Simulation summary

Q: What does r2SCAN give for K4GeO4 [P-1]?
A: The average vibrational frequency of the potassium atoms is 136 1/cm, the average vibrational frequency of the germanium atoms is 283 1/cm and the average vibrational frequency of the oxygen atoms is 375 1/cm.

Task: estimate the r2SCAN result for Tb3Cu3Sb4 [I-43d].
Answer: static dielectric constant 30.3

Task: estimate the r2SCAN+U and HSE06 result for La3CoO6 [Cmc21].
Answer: wavenumber of the highest-lying longitudinal polar phonon 667 1/cm

Task: estimate the r2SCAN result for Ca4OCl6 [P63mc].
Answer: root-mean-square displacement of calcium along the c axis at 298 K 0.111 Å, rms displacement of Ca perpendicular to c at 298 K 0.123 Å, root-mean-square displacement of oxygen along the c axis at 298 K 0.098 Å, rms displacement of O perpendicular to c at 298 K 0.098 Å, root-mean-square displacement of chlorine along the c axis at 298 K 0.124 Å and rms displacement of Cl perpendicular to c at 298 K 0.124 Å